At the HSE06 + spin-orbit coupling level, GaAs/MgSSe (6.25% Se), pseudomorphic on GaAs(110) shows a valence band offset E_v(first layer) − E_v(second layer) of 2.527 eV, a calculated E_g(first layer) of 1.304 eV and a calculated E_g(second layer) of 4.340 eV.

According to r2SCAN+rVV10, orthorhombic HfSi(001) on top of triclinic CaGe2O5(100) has a shortest interatomic distance across the interface of 2.15 angstrom and a potential step due to the interface dipole of -2.45 eV.